First-principles data

| compound | symmetry | functional | result |
|---|---|---|---|
| TaVB4 | #191 | r2SCAN meta-GGA | colour CIELAB (L*) 83; colour CIELAB (a*) 4; colour CIELAB (b*) 13; colour CIELAB (C*) 13 |
| SrYSb | #139 | r2SCAN+rVV10 | magnetisation 0.087 T; spin polarisation at Fermi level 46 % |